Simulation summary

When the band of the free O-H stretch of hydrogen-bonded OH2 bonded to Mg (one mode per cell) at the reacting site before the step Mg-O-H* + HfCl4 → Mg-O-HfCl3* + HCl (earlier: MgCp2 binds at O-H and loses Cp as CpH, then H2O replaces the grafted group's Cp with OH, releasing CpH) on α-cristobalite SiO2(101) with 4.9 single silanols per nm² (1.6 nm² cell) is calculated with r²SCAN+rVV10 (remark: such values missed their lab check in r2SCAN+rVV10; other bonds also changed, which the equation doesn't show; rough for a hydrogen-bonded group), the Morse-corrected vibrational frequency is 3648 cm^-1.